Calculated properties

r2SCAN shifted to the HSE06 gap gives Y4Cu6MnS10 [P-1] a n(589 nm) at 28° from the a axis of 3.02, a RI at 589 nm (vibration direction 19° from b) of 3.11 and a n at 589 nm along the indicatrix axis 38° from the crystallographic c axis of 3.15.
r²SCAN gives Ca2ScNpN4 [P2/m] a cell volume per atom of 14 Å³/atom.
r²SCAN gives Sr2MgPt4Sn3 [P-4m2] a D(E_F) of 0.51 per eV per atom.
r2SCAN+rVV10 predicts that K2NaIn3I6 [C2/m] has a mean K Bader volume of 22.4 Å^3, a mean Na Bader volume of 10.8 Å^3, a mean In Bader volume of 33.1 Å^3 and a mean I Bader volume of 55.3 Å^3.
r²SCAN predicts that ErIrSn [P-62m] has a 11 component of the elastic stiffness tensor in Voigt notation of 209 GPa, a 12 component of the elastic stiffness tensor in Voigt notation of 96.9 GPa, a 13 component of the elastic stiffness tensor in Voigt notation of 117 GPa, a 33 component of the elastic stiffness tensor in Voigt notation of 144 GPa and a 44 component of the elastic stiffness tensor in Voigt notation of 62.6 GPa.
r2SCAN+U gives orthorhombic Li3FeF6 a Fe 3d electron count per atom (filled states) of 5.5, an occupied Fe 3d band center relative to the valence band maximum of -4.99 eV, a F 2p electron count per atom (filled states) of 5.8 and an occupied F 2p band center relative to the valence band maximum of -2.10 eV.
r2SCAN + spin-orbit coupling predicts that C35H33NO4S [P1] has a magnitude of the valence-band spin splitting of 0.00 meV and a conduction-band spin splitting Δ_c of 0.00 meV.
r²SCAN gives Fe3Ni [Immm] a formation enthalpy of 0.0 eV/atom.